Computed values

Q: What does PBE0-D3(BJ)//ωB97X-D3(BJ) give for gaseous PtCp2 (name: bis(cyclopentadienyl)platinum) (remark: not checked against measurements)?
A: The vertical ionization energy is 6.65 eV, the VEA is 0.18 eV, the adiabatic electron affinity including structural rearrangement of the anion is 1.16 eV and the vertical detachment energy of the rearranged anion is 1.80 eV.